Formula; Space group; Functional; Film's extinction coefficient k at 365 nm; Film's refractive index n at 365 nm
half-Heusler TiPdSn; F-43m; r²SCAN with the gap of HSE06, with independent particles; 2.49; 2.93
LaO₆RhW; C2/m; r²SCAN+U with the gap of HSE06, with independent particles; 0.16; 3.00